Calculated properties

optB88-vdW//r2SCAN+rVV10 predicts that the reaction [C2H2N3]* + HfCl4 → Cl* + [C2H2N3]HfCl3 at a full inhibitor layer of 1,2,4-triazole (bound by triazole + OH* → C2H2N3* + H2O; 3.4 per nm²) on non-crystalline SiO2 with 4.1 surface OH groups per square nanometer (1.45 nm² supercell) (remark: not checked against measurements; an unconfirmed saddle; one patch of a glass that a learned potential made; the slab has a lower form) has a transition-state level, with the zero of energy at the separated reactants of 0.13 eV and an activation energy E_a referenced to the adsorbed state of 1.68 eV.